ThCr₂Ge₂ [I4/mmm, No. 139] by r2SCAN meta-GGA => mean Th Bader volume 23.3 Å³, mean Cr Bader volume 14.0 Å³, mean Ge Bader volume 21.8 Å³
Zr2MnAg [P4/mmm] by r2SCAN meta-GGA => mean Zr Bader volume 17.4 Å³, mean Mn Bader volume 19.3 Å³, mean Ag Bader volume 23.3 Å³
NaYbS₂ [R-3m, No. 166] by r2SCAN meta-GGA => mean Na Bader volume 9.2 Å³, mean Yb Bader volume 14.3 Å³, mean S Bader volume 32.2 Å³
C₂₆H₈F₂N₄S₄ [P-1, No. 2] by r²SCAN+rVV10 => mean C Bader volume 9.6 Å³, mean H Bader volume 6.2 Å³, mean N Bader volume 22.3 Å³, mean S Bader volume 23.7 Å³, mean F Bader volume 13.9 Å³
Cd₃In₂Cl₈ [C2/m, No. 12] by r²SCAN+rVV10 => mean Cd Bader volume 15.9 Å³, mean In Bader volume 32.4 Å³, mean Cl Bader volume 31.1 Å³
Th₂TaVN₆ [P2₁/c, No. 14] by r2SCAN meta-GGA => mean Th Bader volume 17.4 Å³, mean Ta Bader volume 9.3 Å³, mean V Bader volume 6.8 Å³, mean N Bader volume 12.1 Å³
K2CoO3 [Cmcm] by r²SCAN+U => mean K Bader volume 18.2 Å³, mean Co Bader volume 8.1 Å³, mean O Bader volume 15.1 Å³
Sc₂Rh₃Ir₃B₄ [P2/m, No. 10] by r2SCAN meta-GGA => mean Sc Bader volume 11.4 Å³, mean Rh Bader volume 16.0 Å³, mean Ir Bader volume 18.0 Å³, mean B Bader volume 6.8 Å³
Y₂Au [Pnma, No. 62] by r2SCAN meta-GGA => mean Y Bader volume 18.6 Å³, mean Au Bader volume 42.1 Å³
Rb2CdPu3O12 [P-1] by r²SCAN+U => mean Rb Bader volume 31.8 Å³, mean Cd Bader volume 14.2 Å³, mean Pu Bader volume 13.5 Å³, mean O Bader volume 16.8 Å³
K2MnSi4O10 [P-1] by r²SCAN+U => mean K Bader volume 20.3 Å³, mean Mn Bader volume 12.2 Å³, mean Si Bader volume 2.8 Å³, mean O Bader volume 17.8 Å³
SrCo₂SbF₈ [P-1, No. 2] by r²SCAN+U => mean Sr Bader volume 15.8 Å³, mean Co Bader volume 12.2 Å³, mean Sb Bader volume 15.0 Å³, mean F Bader volume 13.8 Å³